{"formula": "Hg₃ZnTe₄", "sg": "P4̄3m", "xc": "LDA", "remark": "doubtful: it includes the strain energy of another functional's geometry", "formation energy referenced to the F4̄3m phases of ZnTe and HgTe [meV/atom]": 8.916}